Computed values

pristine (0001) surface of hexagonal La$_2$O$_3$, ordered monolayer of the carboxylic acid C19H38O2 (R-COOH → RCOO* + H*, R = octadecyl, H* on a surface anion), coverage 3.74 molecules nm⁻², 2 per surface cell by rev-vdW-DF2 (remark: this kind of calculation missed its lab check; includes a rearrangement of the surface) => monolayer height, measured from the uncoated surface's highest atom to the molecules' highest atom with H omitted 16.4 Å
bare (0001)-oriented ruthenium surface, ordered monolayer of the thiol C6H5F9S (R-SH → RS* + ½ H2, R = 1H,1H,2H,2H-perfluorohexyl), coverage 2.27 molecules nm⁻², 1 per surface cell by rev-vdW-DF2 (remark: this kind of calculation missed its lab check) => monolayer height, measured from the uncoated surface's highest atom to the molecules' highest atom with H omitted 7.8 Å
clean GaN(10$\bar{1}$0) surface, ordered monolayer of the phosphonic acid C11H25O3P (R-PO(OH)2 → RPO3H* + H*, R = undecyl, H* on a surface anion), coverage 4.06 molecules nm⁻², 2 per surface cell by rev-vdW-DF2 (remark: this kind of calculation missed its lab check; protons moved, so the layer isn't quite the equation's product) => monolayer height, measured from the uncoated surface's highest atom to the molecules' highest atom with H omitted 13.4 Å
bare tetragonal SrTiO3(001), SrO-ended, ordered monolayer of the amine C10H6F17N (R-NH2 → RNH2*, R = 1H,1H,2H,2H-perfluorodecyl), coverage 3.3 molecules nm⁻², 1 per surface cell by rev-vdW-DF2 (remark: this kind of calculation missed its lab check) => monolayer height, measured from the uncoated surface's highest atom to the molecules' highest atom with H omitted 13.1 Å
HfO$_2$(001) (monoclinic, clean surface), ordered monolayer of the carboxylic acid C12H24O3 (R-COOH → RCOO* + H*, R = 11-hydroxyundecyl, H* on a surface anion), coverage 2.53 molecules nm⁻², 2 per surface cell by rev-vdW-DF2 (remark: this kind of calculation missed its lab check; includes a rearrangement of the surface) => monolayer height, measured from the uncoated surface's highest atom to the molecules' highest atom with H omitted 8.5 Å
bare (111)-oriented gold surface, ordered monolayer of the amine C12H27N (R-NH2 → RNH2*, R = dodecyl), coverage 3.92 molecules nm⁻², 2 per surface cell by rev-vdW-DF2 (remark: this kind of calculation missed its lab check; without the herringbone reconstruction) => monolayer height, measured from the uncoated surface's highest atom to the molecules' highest atom with H omitted 12.3 Å
theta-TaN(0001) terminated by Ta, ordered monolayer of the thiol C6H6S (R-SH → RS* + ½ H2, R = phenyl), coverage 3.36 molecules nm⁻², 1 per surface cell by rev-vdW-DF2 (remark: this kind of calculation missed its lab check; a ring has leant over, and binds through its carbons) => monolayer height, measured from the uncoated surface's highest atom to the molecules' highest atom with H omitted 4.1 Å
bare wurtzite ZnO(10$\bar{1}$0), ordered monolayer of the sulfonic acid C6H6O3S (R-SO3H → RSO3* + H*, R = phenyl, H* on a surface anion), coverage 2.98 molecules nm⁻², 1 per surface cell by rev-vdW-DF2 (remark: this kind of calculation missed its lab check) => monolayer height, measured from the uncoated surface's highest atom to the molecules' highest atom with H omitted 5.8 Å
bare Ir(111), ordered monolayer of the alcohol C18H38O (R-OH → RO* + ½ H2, R = octadecyl), 4.49 molecules per nm², 2 per cell by rev-vdW-DF2 (remark: this kind of calculation missed its lab check) => monolayer height, measured from the uncoated surface's highest atom to the molecules' highest atom with H omitted 19.5 Å
ZrO$_2$(001) (monoclinic, clean surface), ordered monolayer of the thiol C10H5F17S (R-SH → RS* + H*, R = 1H,1H,2H,2H-perfluorodecyl, H* on a surface anion), coverage 3.73 molecules nm⁻², 1 per surface cell by rev-vdW-DF2 (remark: this kind of calculation missed its lab check) => monolayer height, measured from the uncoated surface's highest atom to the molecules' highest atom with H omitted 13.8 Å
clean NiAl(110) surface, ordered monolayer of the thiol C11H24OS (R-SH → RS* + ½ H2, R = 11-hydroxyundecyl), coverage 3.46 molecules nm⁻², 2 per surface cell by rev-vdW-DF2 (remark: this kind of calculation missed its lab check) => monolayer height, measured from the uncoated surface's highest atom to the molecules' highest atom with H omitted 11.0 Å